Calculations on rhombohedral RhF3 in R-3c with GGA-PBEsol yield a computed bandgap of 0.82 eV. With MACE-MPA-0 (machine-learned potential), we obtain for tetragonal Fe2AlSi in P4/mmm (remark: without LO-TO splitting) a highest optical phonon frequency at Γ of 326 cm⁻¹. With GGA-PBEsol, we obtain for MoPtAl2 in P4/mmm an electrical resistivity at 300 K of 23.3 uOhm cm. With r²SCAN, we obtain for trigonal YAlN2 in P3m1 (+3% strain applied along the [1-100] axis) a total energy per atom referenced to zero strain of 5.017 meV/atom and an axial stress under uniaxial loading (tensile positive) of 3.762 GPa. Calculations on monoclinic Na2AcLuTe4 in P2/m with HSE yield a computed minimum vertical band gap of 2.139 eV. With r²SCAN, we obtain for Pt6AuBi in Fm-3m a formation enthalpy of 0.01 eV/atom. Calculations on SnSiC in P-3m1 with r²SCAN yield a lattice parameter along the a axis of 3.654 Å, a unit-cell parameter c of 9.273 Å, a density of 4.920 g/cm^3, an avg. NN distance rNN of 2.034 Å, a shortest C–X distance (X in the first shell) of 1.562 Å and a distance from C to its farthest first-shell neighbor of 1.562 Å. Calculations on tetragonal MgNiSc2 in P4/mmm with BEEF-vdW yield a density of electronic states g(E) within roughly 0.4 eV on either side of the Fermi level of 0.843 states/eV per atom.